Calculated properties

the (010) ZrTa2C3 surface in Immm (d_slab = 6.8 Å) was studied in r2SCAN, where its theoretical band gap equals 0.00 eV.
the (010) TiNiAl4 surface in Amm2 (d_slab = 5.9 Å) was studied in MEAM (force field), where its surface energy equals 1.45 J/m2.